Simulation summary

* Cu5(SeO3)4Cl2 (P21/c): r2SCAN+U maximum sphere-projected spin moment 0.73 μ_B, mean spin-splitting energy over the uppermost 1 eV of the occupied bands 0.017 eV, average spin splitting in the lowest 1 eV of unoccupied states 0.004 eV, energy difference E$_{non}$-AM − E$_{AM}$ between the most stable non-altermagnetic and altermagnetic orders 2.2 meV per magnetic atom
* LaY$_{4}$Pd$_{5}$ (#123): DFT-r2SCAN main component V$_{zz}$ of the EFG tensor at La -11.4 ×10²¹ V/m², asymmetry parameter η of the La EFG tensor 0.00, absolute value of eQV_zz/h at the lanthanum nucleus 57.0 MHz, La NQR frequency ν$_{NQR}$ (highest line) 12.2 MHz
* Ca5Ga2Al (I4/mcm): DFT-r2SCAN average Bader charge of Ca 1.29 e, average Bader charge of Ga -1.80 e, average Bader charge of Al -2.83 e
* C$_{8}$H$_{2}$Cu$_{2}$N$_{12}$O (#15): r2SCAN+rVV10 absolute value of eQV_zz/h at the hydrogen nucleus 0.265 MHz, H NQR frequency ν$_{NQR}$ (highest line) 0.205 MHz
* CaY$_{2}$Au$_{3}$ (#123): DFT-r2SCAN real part of the dielectric constant at a wavelength of 633 nm -5.6, imaginary part of the dielectric constant at a wavelength of 633 nm 5.2
* NbRh$_{6}$Zn$_{5}$ (#65): DFT-r2SCAN resistivity–mean free path product along the worst axis 21.6 ×10⁻¹⁶ Ω m²
* disodium oxide (#225): DFT-r2SCAN average Bader charge of Na 0.82 e, average Bader charge of O -1.64 e
* Ag$_{3}$PaF$_{8}$ (#139): r2SCAN + spin-orbit coupling valence-band spin-splitting energy 0.00 meV, valence-band spin-splitting coefficient α 0.00 eV Å, spin splitting of the conduction band 0.00 meV, spin-splitting parameter α of the conduction band 0.00 eV Å